We ran HSE on a neutral Te monovacancy (VTe) (site 4 of 5) in monoclinic Zn₈SeTe₇ (space group Cm) (32-atom simulation cell, with respect to the elemental phases) (remark: doubtful: it includes the strain energy of another functional's geometry) and found that its defect formation enthalpy ΔHf is 3.23 eV.
When neutral antisite Zn on the Ag sublattice (ZnAg) (11-fold site) in orthorhombic Ag₆ZnSn₂ (space group Immm) (27-atom simulation cell, with respect to the elemental phases) is calculated with PET-OMat-S (machine-learned potential), the defect formation enthalpy ΔHf is 0.06 eV.
We ran r²SCAN on a neutral Zr monovacancy (VZr) (8-fold site) in tetragonal Zr₂Sb (space group I4/mmm) (30-site supercell, μ_Zr at the Zr-rich limit) and found that its defect formation enthalpy ΔHf is 1.25 eV.
We ran r²SCAN+D3(BJ)-ATM on a neutral Sn monovacancy (VSn) in trigonal TaSn₂ (space group P3₁12) (27-site supercell, μ_Ta at the Ta-rich limit) (remark: doubtful: it includes the strain energy of another functional's geometry) and found that its defect formation enthalpy ΔHf is 1.13 eV.
When a neutral Hf monovacancy (VHf) (site 2 of 2) in orthorhombic Hf₃Co₂Ni₂Si₅ (space group Pmm2) (24-atom simulation cell, with respect to the elemental phases) is calculated with GGA-PBEsol, the defect formation enthalpy ΔHf is 3.33 eV.
When neutral antisite Ca on the Pd sublattice (CaPd) (10-fold site) in trigonal Ca₂Pd₆As₃ (space group P31m) (33-atom simulation cell, with respect to the elemental phases) is calculated with GGA-PBEsol, the defect formation enthalpy ΔHf is -0.01 eV.
We ran HSE on a neutral Mg vacancy (8-fold site) in Mg4Sc5Au (space group P4/mmm) (40-atom cell, from the pure elements) (remark: doubtful: it includes the strain energy of another functional's geometry) and found that its defect formation enthalpy ΔHf is 1.98 eV.
When neutral antisite Mo on the vanadium sublattice (Mo_V) in rhombohedral TaVMoC₂ (space group R3m) (35-atom simulation cell, with respect to the elemental phases) is calculated with PET-MAD-S 1.6 (machine-learned potential), the defect formation enthalpy ΔHf is 1.24 eV.
When a neutral Cu monovacancy (VCu) in tetragonal Pd₅Au₂Cu (space group I4/mmm) (32-atom simulation cell, with respect to the elemental phases) is calculated with PET-OMAD-S (machine-learned potential), the defect formation enthalpy ΔHf is 1.30 eV.
We ran SevenNet-0 (machine-learned potential) on a neutral N monovacancy (VN) (site 3 of 4) in monoclinic ScIn₆GaN₈ (space group C2/m) (32-atom simulation cell, with respect to the elemental phases) and found that its defect formation enthalpy ΔHf is 2.11 eV.
We ran GGA-PBEsol on a neutral Ge monovacancy (VGe) in rhombohedral SrNiGe₂ (space group R3̄m) (32-atom simulation cell, with respect to the elemental phases) and found that its defect formation enthalpy ΔHf is 1.60 eV.
We ran SevenNet-l3i5 (machine-learned potential) on a neutral Y-on-Pt antisite (4-fold site) in Y2CrPt3Si4 (space group P-4m2) (30-atom cell, from the pure elements) and found that its defect formation enthalpy ΔHf is 3.16 eV.
We ran r²SCAN on a neutral N interstitial in MgCo (space group Fd-3m) (24-atom cell, Mg-rich) and found that its defect formation enthalpy ΔHf is -0.86 eV.
When a neutral La self-interstitial (Laᵢ) in tetragonal La₂AgAl₇ (space group P4̄m2) (30-atom simulation cell, with respect to the elemental phases) is calculated with HSE (remark: doubtful: it includes the strain energy of another functional's geometry), the defect formation enthalpy ΔHf is 3.93 eV.
We ran r²SCAN+SOC on neutral antisite Sc on the Mo sublattice (ScMo) in orthorhombic ScMoB₂ (space group Amm2) (28-atom simulation cell, with respect to the elemental phases) and found that its defect formation enthalpy ΔHf is 0.56 eV.
When a neutral Pb monovacancy (VPb) in orthorhombic InPb₂I₅ (space group Fmmm) (32-atom simulation cell, with respect to the elemental phases) is calculated with SevenNet-0 (machine-learned potential), the defect formation enthalpy ΔHf is 1.09 eV.